Computed values

* AgCa2Ge(010) in Amm2, 7.7-Å-thick slab: DFT (PBEsol) density of states within about 0.2 eV of the Fermi level 0.605 states/eV per atom
* fcc In(001), 12.0-Å-thick slab: PW91 (remark: doubtful) density of states within about 0.2 eV of the Fermi level 0.480 states/eV per atom